Simulation summary

Compound; System; Theory; Result
aqueous-phase [HfCl3(H2O)5]+; triangular dodecahedral, 2S+1 = 1; B3LYP-D4/C-PCM with 12 explicit outer waters; "⟨d(Hf–Cl)⟩ 2.586 Å; mean Hf–O(water) bond distance 2.262 Å; number of hydrogen bonds donated to outer-sphere water molecules 8; number of hydrogen bonds donated to the solute by outer-shell water molecules 2"
[HfCl(OH)5]²⁻(aq); oct., spin mult. 1; B3LYP-D4/C-PCM with 12 explicit outer waters; "⟨d(Hf–Cl)⟩ 2.658 Å; Hf–O(H) bond length (avg.) 2.094 Å; number of hydrogen bonds donated to outer-sphere water molecules 2; number of hydrogen bonds donated to the solute by outer-shell water molecules 9"
[HfCl5(H2O)]- (solvent: water); oct., spin mult. 1; B3LYP-D4/C-PCM with 12 explicit outer waters; "⟨d(Hf–Cl)⟩ 2.488 Å; mean Hf–O(water) bond distance 2.139 Å; number of hydrogen bonds donated to outer-sphere water molecules 2; number of hydrogen bonds donated to the solute by outer-shell water molecules 6"